DFT results

crystal & symmetry & system & functional & remark & result \\
\hline
Pt(CO) adsorbed on Si-terminated PtSi(011) (axes b < a < c) with 12.7 Pt per nm² adsorbed beforehand & - & 1.58 nm² cell & r2SCAN+rVV10//rev-vdW-DF2 & the same calculation in rev-vdW-DF2 missed its lab check on clean surfaces; the surface itself rearranges; the layer rearranges into a lower form than its reference; the layer is metastable & formation energy ΔEf with respect to solid platinum and gaseous CH₄, H₂O and H₂ 1.24 eV; coverage-induced change in adsorption energy from the clean surface (positive if weaker) -0.05 eV \\
amorphous ternary oxide containing gallium and zinc in a mole ratio of 1 to 1 & - & O atom (of a hydroxyl; neighbours Zn at 1.94 Å (which has 4 O), Zn at 2.05 Å (6 O); H at 0.975 Å; 0.97 Å from the defect) at interstitial H (charge -1; as a hydroxyl; nearest metals Zn at 2.2 Å, Zn at 2.5 Å, Ga at 2.7 Å, Ga at 2.8 Å and Ga at 3.0 Å) & LAK ΔSCF on r2SCAN geometries & a learned potential made the glass; metals trap two of the electrons; without the cell's charged background, about 0.2 eV higher per unit of positive charge & ΔEB(O 1s) with respect to the pristine-film O average 0.59 eV \\
outward diffusion of C at the Al-terminated Al3Ti(110) surface & - & 1.4 C atoms/nm², from its most stable site 2.15 to 5 Å deep to that up to 2.15 Å deep & BEEF-vdW + harmonic transition-state theory on rescaled rev-vdW-DF2 geometries and vibrations & not checked against measurements; a whole plane shifted sideways, so it may depend on the slab's size & log₁₀ rate constant (s⁻¹) at 200 °C -5.9; log₁₀ rate constant (s⁻¹) at 300 °C -2.5; log₁₀ rate constant (s⁻¹) at 400 °C -0.2 \\
reaction ZrCp2Cl* + Al(CH3)3Cl* → Zr(CH3)Cp2Cl* + Al(CH3)2Cl* on Al-terminated D023-ZrAl3(110) & - & - & harmonic transition-state theory on RPBE//rev-vdW-DF2 & a lower minimum lies just before the saddle; only an estimate, as no saddle converged & lg(kf/s⁻¹) at 200 °C, site-normalised, unit coverages 0.6; lg(kf/s⁻¹) at 300 °C, site-normalised, unit coverages 2.6; lg(kf/s⁻¹) at 400 °C, site-normalised, unit coverages 4.1 \\
amorphous In-Ga oxide (In:Ga = 1:2) & - & O atom (bonded to 4 In; 3.49 Å from the defect) at an O vacancy (charge +2; the missing O was bonded to 2 In and 1 Ga; nearest metals Ga at 2.2 Å, In at 2.5 Å, Ga at 2.5 Å, In at 2.9 Å and In at 3.5 Å) & r²SCAN & such values missed their lab check; a learned potential made the glass & NQCC C_Q for ¹⁷O -2.46 MHz; EFG asymmetry parameter η 0.70 \\
amorphous ternary oxide containing indium and gallium in a mole ratio of 1 to 1 & - & O atom (bonded to 2 In and 1 Ga; 3.81 Å from the defect) at interstitial H (charge -1; as H on metal; nearest metals In at 1.8 Å, In at 2.1 Å, In at 3.1 Å, Ga at 3.3 Å and Ga at 3.3 Å) & LAK on r2SCAN geometries & such values missed their lab check; a learned potential made the glass; usually not the lowest form at this charge; includes a lasting rearrangement of the glass & NQCC C_Q for ¹⁷O 5.01 MHz \\
GaSb & F4̄3m, no. 216 & substitutional P on the Sb site at the Ga-core 90° Shockley partial, Burgers vector 1/6⟨112⟩, line along ⟨110⟩, glide plane (111), core structure: glide set, with the double-period reconstruction, one defect per 17.3 Å of line & r²SCAN & this method missed its lab check in Si & segregation energy to the dislocation with EF at VBM + 0.07 eV, sign chosen so that positive means attraction 0.26 eV; segregation energy to the dislocation with EF at VBM + 0.37 eV, sign chosen so that positive means attraction 0.26 eV \\
P-3m1 hexagonal La₂O₃ (0001) film, free-standing, 4 cation layers & - & indexed on a 3.9 × 3.9 × 6.1 Å cell, at -2% biaxial strain, bare & PBEsol on r2SCAN+rVV10 geometries & not checked against measurements & surface energy σ (mean of both faces, relative to the equally strained crystal) 0.70 J/m2; energy relative to the bulk hexagonal (P-3m1) phase without strain 292.0 meV per cation; energy of the equally strained crystal that it was cut from relative to the bulk hexagonal (P-3m1) phase without strain 10.5 meV per cation; absolute value of the vacuum-level discontinuity across the film 0.00 eV \\
dissociation of adsorbed Cp into adsorbed cyclo[CCHCHCHCH] and an adsorbed H atom on Pt(111) & - & - & RPBE//rev-vdW-DF2 & - & Ea from the adsorbed reactant 1.46 eV \\
gas-phase dissociative electron attachment e⁻ + LaCp2H → LaCp2⁻ + H & - & - & ωB97M-V//ωB97X-D3(BJ) & not checked against measurements; a ground state's spin is unsure; spin-contaminated & 0 K thermochemical threshold energy 2.63 eV \\
OH-functionalized amorphous SiO₂ (4.1 groups/nm²) & - & reaction O-H* + Si3H8 → O-SiH2(SiH3)* + SiH4 (first ligand exchange), 1.45 nm² cell & HSE06-D3(BJ)//r2SCAN+rVV10 & one patch of a glass that a learned potential made & position of the reacted slab's lowest empty electronic state relative to E_vac after release of any product gas -1.82 eV \\
Si-I & - & (Zn_Si–Bi_Si) defect complex, charge 0, spin 1/2, about Cs symmetry, nucleus: Si with 3 Si at 2.33 to 2.35 Å and 1 Bi at 2.63 Å, 6.25 Å from the atom with the most spin & PBEsol on HSE06 geometries & probably depends on the cell's size; the isotropic part lacks core polarization & ²⁹Si a_iso -2.00 MHz; ²⁹Si anisotropic HFCC A_aniso (A∥ = A_iso + 2A_aniso) -2.73 MHz \\
fluorinated monoclinic HfO2(001), with 7.6 bridging F per nm² & - & C atom (bonded to 3 H and N; one of 2 alike) of intact adsorbed SiMe3(NMe2), coverage 0.95 per nm² & HSE06 ΔSCF on r2SCAN+rVV10 geometries & not checked against measurements; one of several forms of this termination; the surface is metastable, as it has a lower form & ΔEB(C 1s) relative to C bound to one N and 3 H in gaseous (CH3)3SiN(CH3)2 -0.20 eV \\
near-interface V_N, SiO₂ on the polar faces of Al₀.₂₅Ga₀.₇₅N & - & 5.8 Å into the Al0.25Ga0.75N from interface 2, the N face, (000-1), of Al0.25Ga0.75N against SiO2, at a site bonded to 2 Al + 2 Ga & HISS & one site in one model; a metastable level in HSE06; includes a wider rearrangement of the stack; the same calculation in HSE06 missed its lab check & Et − Ev (+2/+1), Al₀.₂₅Ga₀.₇₅N 1.15 eV \\
amorphous In-Ga oxide (In:Ga = 1:5) & - & O atom (bonded to 1 In and 2 Ga; 2.37 Å from the defect) at an O vacancy (charge +2; the missing O was bonded to 3 Ga; nearest metals Ga at 1.6 Å, Ga at 2.4 Å, Ga at 3.1 Å, In at 3.3 Å and Ga at 3.6 Å) & r²SCAN & not checked against measurements; a learned potential made the glass; includes a lasting rearrangement of the glass; without the cell's charged background, about 0.2 eV higher per unit of positive charge; with the core hole its sign may differ & initial-state ΔBE(O 1s) vs. the O mean in the defect-free film 0.30 eV; defect-induced initial-state shift in the O 1s binding energy of the same atom 0.39 eV \\
Al & Fm-3m & Ti-B pair (Ti on Al's site and interstitial B), 108-site supercell, 2.18 Å apart, sharing 4 host neighbours, B beside 5 Al & RPBE on rescaled r2SCAN geometries & not checked against measurements; the interaction reaches far, so further shells and periodic images may matter & binding energy (positive for attraction) 0.284 eV \\